Calculated properties

formula; symmetry; system; method; result
B2PSb; R3m, No. 160; pressurized to 8 GPa; CAM-B3LYP; calculated minimum direct band gap 5.321 eV
CdGaAsS; R3m, No. 160; -; DFT-PBEsol; electron band mass 0.04 m_e
CaZrPt2Al; I-4m2, No. 119; -; DFT (r2SCAN); out-of-plane (c-axis) ρλ product 19.76 10⁻¹⁶ Ω m²
Rb5LiO6; Imm2, No. 44; -; DFT-PBEsol; enthalpy of formation -1.1 eV atom⁻¹
CaMg2P2O8; P-3, No. 147; -; WC; "Voigt–Reuss–Hill shear modulus 30.24 GPa; E_VRH 81.62 GPa; C11 135.1 GPa; C12 60.42 GPa; C13 73.22 GPa"
NaBeP; P4/nmm, No. 129; -; r2SCAN+D3(BJ)-ATM; ε(0) 12
baddeleyite-type TaNO; -; (010) plane strained biaxially by +1.6%; DFT (r2SCAN); "first-shell O bond distance (max.) 2.177 Å; lattice strain Δd/d0 of the (010) planes -1.054 %"
NaInTe2; R-3m, No. 166; -; PET-OMat-S (machine-learned potential); lowest ω_opt(Γ) (< 0 if imaginary) 52.61 cm⁻¹